Ni2CuIn(100) surface in I-4m2, no. 119, d_slab = 9.3 Å / TASK / DOS within ~0.2 eV of EF 0.645 states/eV per atom
Zr2N in P-3m1, (10-10) surface, 5.6 Å film / PET-OMat-S (machine-learned potential) / surface energy γ 1.84 J m⁻²
K3VO4(100) surface in I-42m, no. 121, d_slab = 11.1 Å / BLYP / theoretical lowest direct bandgap 3.237 eV
NbSiSe in P4/nmm, no. 129, 2D sheet, 3 layers thick / HISS+SOC / theoretical band gap 0.00 eV
Sr2ZnHg2Al in P-6m2, no. 187 / DFT-PBEsol / formation enthalpy -0.40 eV atom⁻¹
Ca5Pt2(001) surface in C2/c, no. 15, d_slab = 7.5 Å / DFT-HSE06 / WF 2.81 eV
La4Sc in I4/mmm, no. 139 / OFR2 / DOS within ~0.2 eV of EF 1.565 states/eV per atom
NiCuF6(11-20) surface in R-3, no. 148, d_slab = 9.7 Å / DFT-HSE06 (remark: doubtful: the run may have ended in a false, metastable or unconverged electronic or spin state) / electron affinity (EA) 8.64 eV